We ran ωB97X-D3(BJ) on the transition state of the gas-phase addition MoOF4 + BH3 → MoH(BH2O)F4 (singlet path, step 2 of 2) and found that its B-H distance (bond that the reaction breaks) is 2.17 Å, its B-H Mayer bond order (bond that the reaction breaks) is 0.04, its Mo-H distance (bond that the reaction forms) is 1.67 Å, its Mo-H Mayer bond order (bond that the reaction forms) is 0.89, its B-O distance (bond that the reaction forms) is 1.39 Å and its B-O Mayer bond order (bond that the reaction forms) is 0.99.
We ran ωB97X-D3(BJ) on gaseous BH2(SiH3)⁻ (doublet, anion of: (silyl)borane) and found that its B-H distance (center to ligand) is 1.212 Å, its B-Si distance is 1.964 Å, its H-B-H angle is 119 degrees, its smallest H-B-Si angle is 120 degrees and its largest H-B-Si angle is 121 degrees.
When gaseous BH(NEtMe)⁻ (singlet, anion of: (ethylmethylamido)hydridoboron) is calculated with ωB97X-D3(BJ) (remark: the ion is at best metastable), the B-H distance (center to ligand) is 1.246 Å, the B-N distance is 1.438 Å and the H-B-N angle is 106 degrees.
We ran ωB97X-D3(BJ) on gaseous BHMeCl⁺ (doublet, cation of: chloro(methyl)borane) and found that its B-H distance (center to ligand) is 1.228 Å, its B-C distance is 1.667 Å, its B-Cl distance is 1.642 Å, its C-B-Cl angle is 132 degrees, its C-B-H angle is 97 degrees and its Cl-B-H angle is 131 degrees.
We ran ωB97X-D3(BJ) on gaseous BHI2⁺ (doublet, rearranged, cation of: diiodoborane) and found that its B-H distance is 1.177 Å and its shortest B-I distance is 2.096 Å.
We ran ωB97X-D3(BJ) on the homogeneous gas reaction MoOF$_4$ + BH$_3$ → MoH(BH$_2$O)F$_4$ (addition route) (remark: a species has a lower, rearranged form) and found that its B-H distance (broken bond, in the product) is 3.12 Å, its B-H Mayer bond order (broken bond, in the product) is 0.00, its Mo-H distance (new bond in the product) is 1.65 Å, its Mo-H Mayer bond order (new bond in the product) is 0.92, its B-O distance (new bond in the product) is 1.36 Å and its B-O Mayer bond order (new bond in the product) is 1.08.
We ran ωB97X-D3(BJ) on gaseous BH2(NEt2) (name: (diethylamino)borane) and found that its B-H distance (center to ligand) is 1.202 Å, its B-N distance is 1.387 Å, its H-B-H angle is 122 degrees and its H-B-N angle is 119 degrees.
We ran PBE0-D3(BJ) on gaseous BH2(SiMe3) and found that its B-H distance (centre to ligand) is 1.199 Å, its B-Si distance (centre to ligand) is 2.014 Å, its intrinsic atomic orbital charge on the central B is -0.24 e and its Bader charge on the central B is 0.64 e.
When gaseous BH3(py)⁻ (doublet, anion of: trihydrido(pyridine)boron) is calculated with ωB97X-D3(BJ), the B-H distance (center to ligand) is 1.233 Å, the B-N distance is 1.573 Å, the smallest H-B-H angle is 110 degrees, the largest H-B-H angle is 111 degrees, the smallest H-B-N angle is 108 degrees and the largest H-B-N angle is 110 degrees.
When gaseous BH2(iPr)⁺ (doublet, cation of: isopropylborane) is calculated with ωB97X-D3(BJ), the B-H distance (center to ligand) is 1.184 Å, the B-C distance (center to ligand) is 1.769 Å, the smallest C-B-H angle is 109 degrees, the largest C-B-H angle is 112 degrees and the H-B-H angle is 132 degrees.